Formula & Case & Functional & min. Hf-O bond distance [Å] & max. Hf-O bond distance [Å] & d(Hf–F_ads) [Å] \\
\hline
hydroxylated monoclinic HfO2(-111), with 2.3 terminal OH and 2.3 bridging OH per nm² & surface Hf atom (bonded to 6 O, and to F of the adsorbate; 1.9 Å below the adsorbate-free surface's top heavy atom) beside intact adsorbed CH2F2, coverage 0.76 per nm² & r²SCAN+rVV10 & 2.01 & 2.23 & 2.37 \\